Simulation summary

formula & case & theory & remark & result \\
\hline
interface joining the (111) face of fcc copper to the (0001) face of hcp ruthenium & bottom layer named first, 13:12 surface-cell coincidence, residual strain ≤ 1.4%, close-packed rows at 16° to those of the preceding crystal & DFT-r2SCAN & an idealized interface & net Bader charge per area of the lower Cu 0.2 e/nm²; net Bader charge per area of the upper Ru -0.2 e/nm² \\
fcc Cu(111) / bcc W(110) junction & bottom layer named first, 9:7 surface-cell coincidence, residual strain ≤ 1.3%, close-packed rows at 7° to those of the preceding crystal & DFT-r2SCAN & an idealized interface & net Bader charge per area of the lower Cu -2.1 e/nm²; net Bader charge per area of the upper W 2.1 e/nm² \\
the fcc Cu(111) / fcc Rh(111) junction & listed from the bottom up, matched at 16:13 surface cells, strained by up to 2.2%, each crystal's close-packed rows turned from the last one's by 14° & DFT-r2SCAN & an idealized interface & net Bader charge per area of the lower Cu 1.1 e/nm²; net Bader charge per area of the upper Rh -1.1 e/nm² \\
fcc Cu(001) / Si-terminated C11b MoSi2(001) junction & bottom layer named first, 8:5 surface-cell coincidence, residual strain ≤ 0.1%, close-packed rows at 18° to those of the preceding crystal & DFT-r2SCAN & an idealized interface & net Bader charge per area of the lower Cu -1.3 e/nm²; net Bader charge per area of the upper MoSi2 1.3 e/nm² \\
the fcc Cu(001) / fcc Ir(001) junction & listed from the bottom up, matched at 10:9 surface cells, strained by up to 1%, each crystal's close-packed rows turned from the last one's by 18° & DFT-r2SCAN & an idealized interface & net Bader charge per area of the lower Cu 2.2 e/nm²; net Bader charge per area of the upper Ir -2.2 e/nm² \\
the fcc Cu(111) / Al3-terminated C15 Al2La(111) junction & listed from the bottom up, matched at 16:3 surface cells, strained by up to 0.8%, each crystal's close-packed rows turned from the last one's by 30° & DFT-r2SCAN & an idealized interface; a lower structure may exist & net Bader charge per area of the lower Cu -6.3 e/nm²; net Bader charge per area of the upper Al2La 6.3 e/nm² \\
the fcc Cu(111) / Lu-terminated C15 Al2Lu(111) junction & listed from the bottom up, matched at 13:3 surface cells, strained by up to 1.7%, each crystal's close-packed rows turned from the last one's by 16° & DFT-r2SCAN & an idealized interface & net Bader charge per area of the lower Cu -9.1 e/nm²; net Bader charge per area of the upper Al2Lu 9.1 e/nm² \\
fcc Cu(111) / ≈20 Å melt-quenched a-TaN / fcc Cu(111) & lowest-energy of 3 small samples, listed bottom to top, close-packed rows parallel, both leads aligned & DFT-r2SCAN & a learned potential made the glass & net Bader charge per area of the lower Cu -2.2 e/nm²; net Bader charge per area of the TaN 4.8 e/nm²; net Bader charge per area of the upper Cu -2.5 e/nm² \\
fcc Cu(001) / Al-terminated L12 Al3Sc(001) junction & bottom layer named first, 13:5 surface-cell coincidence, residual strain ≤ 0.1%, close-packed rows at 15° to those of the preceding crystal & DFT-r2SCAN & an idealized interface & net Bader charge per area of the lower Cu -7.3 e/nm²; net Bader charge per area of the upper Al3Sc 7.3 e/nm² \\
the fcc Cu(111) / one sheet of graphene / hcp Ru(0001) junction & listed from the bottom up, matched at 16:16:13 surface cells, strained by up to 1.8%, each crystal's close-packed rows turned from the last one's by 0° then 14°, taking the sheet's zigzag rows & r²SCAN+rVV10 & an idealized interface & net Bader charge per area of the lower Cu 0.3 e/nm²; net Bader charge per area of the graphene -2.3 e/nm²; net Bader charge per area of the upper Ru 2.0 e/nm² \\
fcc Cu(111)/NaCl-type TiN(001) (2 atomic layers)/fcc Cu(111) stack & layers named in order from the bottom, domain matching 5:3:5 in surface cells, strain within 2.3%, close-packed rows offset in azimuth by 14° then 14° relative to the preceding layer, two leads crystallographically aligned & DFT-r2SCAN & an idealized interface & net Bader charge per area of the lower Cu -1.2 e/nm²; net Bader charge per area of the TiN 2.5 e/nm²; net Bader charge per area of the upper Cu -1.2 e/nm² \\